Simulation summary

When the aluminum–hydrogen complex (Al_Si–H_i) in β-Si3N4 (charge 0, C1 symmetry, local vibrational mode: the 3rd highest of 5, a bend or wag of H across its bond to N) is calculated with RPBE at r2SCAN's lattice, the harmonic frequency is 1203 cm⁻¹.

We ran r2SCAN on Sb on Si's site next to interstitial N in diamond cubic Si [Fd-3m] (charge 0, Cs symmetry, local vibrational mode: the highest of 3) and found that its harmonic frequency is 1005 cm⁻¹, its harmonic frequency calculated in the 64-atom host supercell with one k-point is 1014 cm⁻¹ and its ν̃_harm (¹⁴N → ¹⁵N at the defect's N) is 978 cm⁻¹.

We ran rev-vdW-DF2 on the band of the Si-O stretch of OH bonded to Hf and Si (mixed with the motion of the slab's own bonds; one mode per cell) at the reacting site after the step O-H* + HfBr4 → O-HfBr3* + HBr on SiO2(101) (α-cristobalite, 4.9 single silanols/nm²) (slab model with a cell area of 1.6 nm²) (remark: such values missed their lab check in r2SCAN+rVV10; the product may have lower forms; less sure, as it couples to atoms that were held) and found that its harmonic vibrational frequency is 795 cm⁻¹.

When the germanium–hydrogen complex (Ge_Al–H_i) in alpha-Al2O3 [R-3c, #167] (charge -2, C3 symmetry, local vibrational mode: the 2nd highest of 2, a bend or wag of H across its bonds to Ge and Al, 2-fold degenerate) is calculated with PBEsol at r2SCAN's lattice, the harmonic frequency is 1144 cm⁻¹.

When the carbon–strontium complex (CO–SrHf) in baddeleyite-type HfO2 (charge +4, at a 3-fold site of O, C1 symmetry, local vibrational mode: the 2nd highest of 4) is calculated with HSE06 at r2SCAN's lattice (remark: its lab check passed, but had no case like this), the harmonic frequency is 1476 cm⁻¹.

When nitrogen at an interstitial site (N_i) in 3C-SiC [F-43m, #216] (3C polytype, charge +2, C2v symmetry, local vibrational mode: the only one, mainly a stretch of C-N) is calculated with HSE06 at r2SCAN's lattice, the harmonic frequency is 1606 cm⁻¹.

When the lithium–hydrogen complex (Li_Zn–H_i) in ZnGaInO4 [P2/m, #10] (Ga and Zn ordered in rows, charge 0, C1 symmetry, local vibrational mode: the highest of 3, mainly a stretch of O-H) is calculated with PBEsol at r2SCAN's lattice (remark: rough, as the stretch pulls hard on its neighbours), the harmonic frequency is 2715 cm⁻¹.

When Li on Ga's site in wurtzite GaN [P63mc] (charge 0, Cs but nearly C3v symmetry, local vibrational mode: the highest of 5, mainly a stretch of N-Li, in a phonon gap) is calculated with r2SCAN (remark: its lab check passed, but had no case like this), the harmonic frequency is 486 cm⁻¹, the harmonic vibrational wavenumber after ⁷Li → ⁶Li substitution of the defect Li atom is 493 cm⁻¹ and the harmonic LVM frequency for ¹⁵N instead of ¹⁴N at one nitrogen located 1.99 Å from the defect lithium is 477 cm⁻¹.